First-principles data

PBEsol+DMFT predicts that BaIrRhB2 [I-4m2, no. 119] has a max. long-lived d moment (PM state) of 0.047 μB, a largest instantaneous d-shell moment m_inst of 1.207 μB and a QP mass enhancement of 1.019.

DFT-r2SCAN gives NbRhAl2 [P4/mmm, no. 123] a bulk modulus K of 178 GPa.

DFT-HSE06 gives IrRh2Zn [I-4m2, no. 119] a calculated bandgap energy of 0.00 eV.

PET-OMat-S (machine-learned potential) gives Rh5Au4 [I4/mmm] a highest Gamma-point phonon wavenumber of the calculated cell of 187.4 cm⁻¹.

DFT-PBEsol gives SrPt2 [Fd-3m] a bulk modulus K of 137 GPa.

HSE06+D3 gives Ca3AtI5 [R3, no. 146] a highest Gamma-point phonon wavenumber of the calculated cell of 201.7 cm⁻¹ and an E_mix (ref. CaAt2 and CaI2, both P-3m1) of 0.546 meV/atom.

GW (G0W0@r2SCAN) predicts that Pb6CdSe7 [I4/mmm] (+0.5% biaxial strain in the (110) plane) has a calculated lowest direct bandgap of 0.969 eV.

DFT-r2SCAN predicts that K4GaBr5 [I4, no. 79] (under biaxial strain of +3% in the (001) plane) (remark: without LO-TO splitting) has an ω_max(Γ) of 132 cm⁻¹.

DFT-r2SCAN gives VRh [Cmcm, no. 63] a cell length a of 6.915 Å, a b lattice parameter of 7.700 Å, a lattice constant c of 4.041 Å, a mass density of 9.499 g/cm^3 and a mean nearest-neighbor separation of 2.508 Å.

vdW-DF-cx predicts that MnRuP4 [P2/m] (on the lattice of MnRuAs4) has an electronic DOS in a window of about ±0.2 eV centered on the Fermi energy of 0.333 states/eV per atom, a spin polarisation in the vicinity of the Fermi level of -92.93 % and a largest local magnetic moment (spin contribution) of 1.179 μB.

DFT-PBEsol gives Ba2Ca2ZnCdS6 [Amm2] a static relative permittivity of 13.4.

DFT (LDA) predicts that LuIr2B2N [I4/mmm, no. 139] has an electronic DOS in a window of about ±0.4 eV centered on the Fermi energy of 0.201 states/eV per atom.

WC gives Ba2FeH6 [Fm-3m, no. 225] a hole effective mass m_h* harmonically averaged over directions of 6.680 m₀, a VRH shear modulus G of 22.31 GPa, an E_Hill of 57.89 GPa, a C11 of 89.13 GPa and a C12 of 26.75 GPa.

CHGNet 0.3.0 (machine-learned potential) predicts that Ba2SrLa3Ca6 [I4mm, no. 107] (under biaxial strain of -1.5% in the (110) plane) has a strain energy E_s of 0.671 meV/atom and a mean biaxial stress (tension positive) of -0.154 GPa.

r2SCAN+D4 predicts that NaH3N3C3O3Cl [R3m, no. 160] has a cell volume per atom of 13.1 A^3/atom.

DFT-r2SCAN gives Sr4Zn [I4/m, no. 87] a formation energy per atom of -0.06 eV/atom.

PET-OMat-S (machine-learned potential) gives Ta2Ti2MoP5 [P-6m2, no. 187] a min. optical phonon freq. at Γ (imag. as negative) of 77.01 cm⁻¹.

PET-OMat-S (machine-learned potential) predicts that PbGe7 [I-42m, no. 121] has a C44 of 41.87 GPa, a Poisson's ratio from the Hill-averaged bulk and shear moduli of 0.228, a longitudinal sound velocity v_l (polycrystalline) of 4.054 km s⁻¹, a shear sound speed (polycrystalline) of 2.406 km s⁻¹ and an elastic-constant Debye temperature T_D of 267.3 K.

DFT-r2SCAN predicts that Nb2RuMo [C2/m, no. 12] has a cell volume per atom of 16.2 A^3/atom.

DFT-r2SCAN gives Zn3Ir [I4/mmm] a calculated bandgap energy of 0.00 eV.

DFT-r2SCAN gives Ba5Bi2OTe [P4/mmm] a hole effective mass m_h* harmonically averaged over directions of 0.232 m₀.

rev-vdW-DF2 gives PtS [P42/mmc, no. 131] ([100] axis strained by -1.5%, remaining dimensions unchanged) a min. optical phonon freq. at Γ (imag. as negative) of 103.9 cm⁻¹.

r2SCAN+rVV10 predicts that CoAl2Cu [P4/mmm, no. 123] has an electronic DOS in a window of about ±0.4 eV centered on the Fermi energy of 0.286 states/eV per atom, a spin polarisation in the vicinity of the Fermi level of -4.11 % and a largest local magnetic moment (spin contribution) of 0.806 μB.

DFT-HSE06 predicts that Ta2V3Ni [R-3m, no. 166] (remark: doubtful: it includes the strain energy of another functional's geometry) has a formation energy per atom of -0.14 eV/atom.